PET-MAD-S 1.6 (machine-learned potential) gives MoWTiSi₆ (No. 42) an incompressibility of 174 GPa. PBEsol predicts that Nb₂HfSrO₈ (No. 12) has an incompressibility of 49 GPa. PET-OMat-S (machine-learned potential) predicts that AgAuCaMg (No. 216) has an incompressibility of 50 GPa. PET-OMat-S (machine-learned potential) gives Hg₂BeMgTe₄ (No. 121) an incompressibility of 39 GPa. HSE06 gives TaPd2P2 (P-3m1) an incompressibility of 179 GPa. PBEsol gives Na3LiCl2I2 (C2) an incompressibility of 15 GPa. PET-OMAD-S+D3(BJ) (machine-learned potential) predicts that Li2CdSiTe4 (I-42m) has an incompressibility of 33 GPa. PBEsol gives Cu₂MgGeTe₄ (No. 121) an incompressibility of 52 GPa. PET-OMat-S (machine-learned potential) predicts that NiCoHfSi₃ (No. 160) has an incompressibility of 149 GPa. PBEsol gives Zn₂BeS₃ (No. 160) an incompressibility of 83 GPa. PET-OMAD-S (machine-learned potential) predicts that YIn (R-3m) has an incompressibility of 59 GPa. PBEsol gives Ru₃Ti₂Ta (No. 123) an incompressibility of 244 GPa. PBEsol gives Ta4Pd5Au (Cmmm) an incompressibility of 215 GPa. r²SCAN gives Ga₂Fe (No. 47) an incompressibility of 108 GPa. PBEsol gives WV₂HfN₄ (No. 25) an incompressibility of 337 GPa. HSE12s predicts that Au7Sn (Fm-3m) has an incompressibility of 128 GPa. Stillinger-Weber (force field) predicts that Zn₄HgSSe₄ (No. 160) has an incompressibility of 65 GPa. HSE06+D3(BJ) gives TiW3S5Te3 (P3m1) an incompressibility of 66 GPa. PBEsol gives V₂ScN (No. 65) an incompressibility of 160 GPa. PET-MAD-S 1.6 (machine-learned potential) gives Zr₃Ge₃Ta₂C₂ (No. 69) an incompressibility of 133 GPa. MACE-MPA-0 (machine-learned potential) predicts that Ag2InBSe4 (I-4) has an incompressibility of 53 GPa. MACE-MPA-0+D3(BJ) (machine-learned potential) predicts that Ga₂Hg₂O₅ (No. 160) has an incompressibility of 130 GPa. PBEsol predicts that Si₂TeS₃ (No. 5) has an incompressibility of 24 GPa. HSE06 predicts that YNbAl4 (F-43m) has an incompressibility of 113 GPa.